{"compound": "gas-phase ligand-exchange reaction IrCl(CO)3 + SiH2I2 → IrI(CO)3 + SiH2ClI", "method": "ωB97X-D3(BJ)", "Ir-I distance (new bond in the first product) [Å]": 2.62, "Ir-I Mayer bond order (new bond in the first product)": 0.75, "Hirshfeld charge on the Ir in the first product [e]": -0.04, "Si-Cl distance (new bond in the second product) [Å]": 2.04, "Si-Cl Mayer bond order (new bond in the second product)": 1.18, "Hirshfeld charge on the Si in the second product [e]": 0.30}